* a-InGaZnO<sub>4</sub> (low density, 5.24 g/cc), hydroxyl's O at interstitial H (charge +1): r2SCAN (remark: such values missed their lab check; a learned potential made the glass; some sites aren't minima in HSE06; some sites include a lasting rearrangement of the glass) mean magnitude of the ¹⁷O quadrupolar coupling constant C_Q over the 5 sites coordinated by 1 In and 1 Ga 6.60 MHz, mean abs(C_Q) of ¹⁷O over 3 sites coordinated by 3 Zn 5.72 MHz